crystal	space group	case	functional	result
Ba24IrSb7(BO3)8	P-3m1	-	HSEsol	ΔHf -2.41 eV atom⁻¹
KNbTe₂	P6₃/mmc	(101̄2) facet	r2SCAN+rVV10	surface energy γ 0.51 J/m2
ordered Hf₀.₅Ti₀.₅F₃	Fm3̄m	-	HSE06	computed band gap 2.45 eV
Cs₃Ir₄P₄	I4/mmm	-	r2SCAN+rVV10	volumetric mass density 7.19 g/cm^3; decomposition energy (negative if stable) 1 meV atom⁻¹; E_coh per atom 4.95 eV atom⁻¹; D(EF) 0.34 per eV per atom